Q: What does a search for surface states (r2SCAN) give for CdTi₂O₅ (space group Cmcm, #63) (remark: may differ on a face or cut of like energy)?
A: The calculated band gap of the surface at the semilocal level is 2.77 eV.